germanium(IV) nitride (Ge3N4) in #220
functional: DFT (PBEsol)
density: 5.755 g/cm³
mean distance to the nearest neighbour: 1.849 Å
lattice constant a: 6.812 Å
shortest distance from Ge to another atom: 1.849 Å
experiment: Ge3N4 (phase not stated): density = 5.25 g/cm³ (300 K)

Ti2AgCu in P4mm
functional: revTPSS
density of states within about 0.2 eV of the Fermi level: 0.579 states/eV per atom
mean Fermi velocity: 3.720 10⁵ m/s

NiCu in #141, +1.5% biaxial strain in the (001) plane
functional: DFT (PBE)
density of states at the Fermi level: 1.066 states/eV per atom
mean Fermi velocity: 1.912 10⁵ m/s
energy relative to the unstrained cell: 1.768 meV/atom

Cu2InAlO4 in #12, +0.5% biaxial strain in the (001) plane
functional: hybrid DFT (HSE06)
calculated smallest direct gap: 2.602 eV